{"compound": "Ta3MoWC5", "space_group": "Imm2, no. 44", "method": "PET-MAD-S 1.6 (machine-learned potential)", "remark": "doubtful: the cell and its end members may not have kept one structure", "enthalpy of mixing ΔH_mix from the Immm end members Ta3Mo2C5 and Ta3W2C5 [meV/atom]": -1.570}